First-principles data

Within HSE06, interstitial titanium ($\mathrm{Ti_{i}}$) in zinc-blende gallium arsenide (charge +2, spin 1, about C3v symmetry, nucleus: Ti with 4 Ga at 2.66 to 2.71 Å and 6 As at 2.79 to 2.87 Å, part of the defect and with the most spin) (remark: transition-metal guests' couplings missed their lab check; the orbital term is left out, and may be large) is found to have a ⁴⁷Ti anisotropic hyperfine coupling b (A∥ = a + 2b) of 3.80 MHz.
Within r2SCAN, an O atom (bonded to 2 In and 2 Zn; 2.61 Å from the defect) at an O vacancy with one H 2.4 Å away (charge -1; as H on metal; the missing O was bonded to 3 In and 1 Ga; the metals nearest to the vacant site are Ga at 1.4 Å, In at 1.9 Å, In at 2.1 Å, In at 2.5 Å and Ga at 3.4 Å) in amorphous InGaZnO4 (remark: such values missed their lab check; a learned potential made the glass; it may ionize in a larger cell; metals trap two of the electrons, and in HSE06 such forms are almost never as stable as charge +1) is found to have a ¹⁷O C_Q of 4.04 MHz and an asymmetry η$_{Q}$ of the quadrupole coupling tensor of 0.75.